Computed values

According to HSE06 hybrid DFT, LaMn3Ti4O12 (Im-3) has a calculated single-spin-channel band gap of 2.52 eV.
According to HSE06 hybrid DFT, C30H32N6NiO4P2S4 (P-1) has a calculated Eg^dir of 1.68 eV.